{"formula": "β-PbF2(111)", "case": "reaction Pb* + F* + SiCl4(g) → PbCl* + SiFCl3(g) at a top Pb atom (originally bonded to 7 F), 1.35 nm² cell", "xc": "RPBE//r2SCAN+rVV10", "remark": "not checked against measurements; may include a rearrangement of the surface", "energy change on ligand uptake [eV]": 0.31}
{"formula": "bare m-ZrO₂(1̄11) surface", "case": "reaction Zr(dmae)* + Hdmae(g) → Zr(dmae)2* + H* (on O) (dmae = 2-dimethylaminoethoxide) at a top Zr atom (originally bonded to 6 O), 1.33 nm² cell", "xc": "rev-vdW-DF2//r2SCAN+rVV10", "remark": "not checked against measurements; a state may be metastable; crowded by its periodic images", "energy change on ligand uptake [eV]": -1.43}
{"formula": "(100) surface of β-ZrF₄ with one ZrF₄ unit added", "case": "reaction Zr(CF3COO)3* + F* + CF3COOH(g) → Zr(CF3COO)4* + HF(g) at the added Zr atom (originally bonded to 6 F), 1.54 nm² cell", "xc": "RPBE//r2SCAN+rVV10", "remark": "not checked against measurements; a state may be metastable", "energy change on ligand uptake [eV]": 0.74}
{"formula": "(110) facet of CuBr", "case": "reaction Cu* + pyridine(g) → Cu(py)* (py = pyridine) at a top Cu atom (originally bonded to 3 Br), 1.78 nm² cell", "xc": "ωB97M-V//r2SCAN+rVV10", "remark": "not checked against measurements; the whole slab distorted, so it may not be the real surface", "energy change on ligand uptake [eV]": -1.06}
{"formula": "fluorine-passivated α-Al₂O₃(0001) with 10.2 fluorine atoms per nm²", "case": "reaction Al(NMe2)* + F* + HNMe2(g) → Al(NMe2)2* + HF(g) at a top Al atom (originally bonded to 3 F and 3 O), in a rebuilt form of the surface, 1.37 nm² cell", "xc": "r2SCAN+rVV10", "remark": "not checked against measurements; the surface has many rebuilt forms, and lower ones may exist", "energy change on ligand uptake [eV]": 0.25}
{"formula": "(111) facet of BaF₂", "case": "reaction Ba* + F* + H2(g) → BaH* + HF(g) at a top Ba atom (originally bonded to 7 F), 1.48 nm² cell", "xc": "r2SCAN+rVV10", "remark": "not checked against measurements", "energy change on ligand uptake [eV]": 2.51}
{"formula": "CuCl(110)", "case": "reaction Cu* + Cl* + CH3SH(g) → Cu(SCH3)* + HCl(g) at a top Cu atom (originally bonded to 3 Cl), 1.60 nm² cell", "xc": "rev-vdW-DF2//r2SCAN+rVV10", "remark": "not checked against measurements; the whole slab distorted, so it may not be the real surface", "energy change on ligand uptake [eV]": -0.48}
{"formula": "ZnF2(110)", "case": "reaction Zn* + DME(g) → Zn(DME)* (DME = 1,2-dimethoxyethane) at a top Zn atom (originally bonded to 5 F), 1.65 nm² cell", "xc": "ωB97M-V//r2SCAN+rVV10", "remark": "not checked against measurements", "energy change on ligand uptake [eV]": -2.04}
{"formula": "clean Sc₂O₃(111), bixbyite (D5_3) structure", "case": "reaction Sc(CH3COO)* + CH3COOH(g) → Sc(CH3COO)2* + H* (on O) at a top Sc atom (originally bonded to 5 O), 1.67 nm² cell", "xc": "r2SCAN+rVV10", "remark": "not checked against measurements; a state may be metastable", "energy change on ligand uptake [eV]": -2.18}
{"formula": "(001) facet of CuCl₂", "case": "reaction Cu* + CNCH3(g) → Cu(CNCH3)* at a top Cu atom (originally bonded to 4 Cl), 1.67 nm² cell", "xc": "RPBE//r2SCAN+rVV10", "remark": "not checked against measurements; a lower magnetic state may exist; a structure isn't fully relaxed; another spin state is close in energy; includes a change of distant moments; its electronic state is in doubt", "energy change on ligand uptake [eV]": -0.54}
{"formula": "GaF3(01-12) at its fivefold site", "case": "reaction Ga* + F* + CH3SH(g) → Ga(SCH3)* + HF(g) at a top Ga atom (originally bonded to 5 F), 2.01 nm² cell", "xc": "RPBE//r2SCAN+rVV10", "remark": "not checked against measurements", "energy change on ligand uptake [eV]": 0.14}
{"formula": "ScF3(100) at its fivefold site", "case": "reaction Sc(C2H5)2* + F* + C2H6(g) → Sc(C2H5)3* + HF(g) at a top Sc atom (originally bonded to 5 F), 1.62 nm² cell", "xc": "r2SCAN+rVV10", "remark": "not checked against measurements; includes a rearrangement of the surface", "energy change on ligand uptake [eV]": 3.17}
{"formula": "bare CuO(111)", "case": "reaction Cu(acnac)* + Hacnac(g) → Cu(acnac)2* + H* (on O) (acnac = 4-iminopent-2-en-2-olate) at a top Cu atom (originally bonded to 3 O), 1.39 nm² cell", "xc": "r2SCAN+rVV10", "remark": "not checked against measurements; a state may be metastable; another spin state is close in energy; includes a change of distant moments; its electronic state is in doubt; r2SCAN+rVV10 distorts this crystal's cell", "energy change on ligand uptake [eV]": -1.27}
{"formula": "(1̄11) facet of HfF₄", "case": "reaction Hf(CH3)2* + F* + Al(CH3)3(g) → Hf(CH3)3* + AlF(CH3)2(g) at a top Hf atom (originally bonded to 6 F), 1.78 nm² cell", "xc": "RPBE//r2SCAN+rVV10", "remark": "not checked against measurements", "energy change on ligand uptake [eV]": 0.94}
{"formula": "(1̄11) facet of HfF₄", "case": "reaction Hf* + F* + CH3OH(g) → Hf(OCH3)* + HF(g) at a top Hf atom (originally bonded to 6 F), 1.78 nm² cell", "xc": "RPBE//r2SCAN+rVV10", "remark": "not checked against measurements", "energy change on ligand uptake [eV]": 0.26}
{"formula": "α-AlF₃ (112̄0)", "case": "reaction AlI2* + F* + SiI4(g) → AlI3* + SiFI3(g) at a top Al atom (originally bonded to 5 F), 1.39 nm² cell", "xc": "ωB97M-V//r2SCAN+rVV10", "remark": "not checked against measurements; a state may be metastable", "energy change on ligand uptake [eV]": 0.68}